First-principles data

Sc₆AlN₇ in I4/mmm; PET-OMat-S (machine-learned potential); volume per atom 11.2 Å³/atom
NaAs₃O₄Br₂ in Amm2; mTASK; m_e* 0.51 m₀
MoS₂ in P6̄m2, +1.5% biaxial strain in the (0001) plane; r2SCAN+D3(BJ); E_strained − E_unstrained 6.746 meV per atom; mean in-plane normal stress in the tension-positive convention 4.029 GPa
NiCu3Al4 in Cmmm; DFT-r2SCAN; DOS within ~0.2 eV of E_F 0.160 states/eV per atom
La₄Ag₃Au in P4/mmm, at 4 GPa; WC; calculated E_gap 0.00 eV
Mg₂Pb₅S₅Se₂ in Cm; TASK; m_e* 0.30 m₀
Ni3N in P6322; PBEsol+DMFT; maximum long-time d-shell magnetic moment in the paramagnetic phase 0.089 μB; maximum short-time (τ = 0) d-shell moment 1.073 μB; QP mass enhancement 1.547
Ti5Se4 in I4/m; DFT-HSE06; calculated E_gap 0.00 eV
Cu₃BiTe₄ in C2/m; DFT-PBEsol; DOS within ~0.2 eV of E_F 0.405 states/eV per atom
LaFe₂BiO₆ in R3̄; DFT-PBEsol (remark: not the ground state); largest local magnetic moment (spin contribution) 3.866 μB
K₃RbPbP₂ in R3m; DFT-HSE06; calculated E_gap 0.00 eV
MgCdY₆Zn₄ in P4/mmm; DFT-PBEsol; enthalpy of formation -0.32 eV per atom
Al₂Se₃S₂ in Cm, on the lattice of In2Se3S2; HSE06+D3(BJ); calculated E_gap 1.84 eV
Ti₇In₄ in R3̄m; BEEF-vdW; DOS within ~0.4 eV of E_F 1.322 states/eV per atom; spin polarization near the Fermi level -5.51 %
Sr₃Hf₂S₇ in I4/mmm; DFT-HSE06; calculated lowest direct band-gap energy E_dir 1.792 eV; harmonic mean of the directional hole effective masses 0.691 m₀
C₄H₁₆Cl₄FeN₂ in P2₁/c, at 2 GPa; SevenNet-l3i5+D3(BJ) (machine-learned potential); lowest optical-branch frequency at the BZ center (negative for an imaginary mode) 44.82 cm⁻¹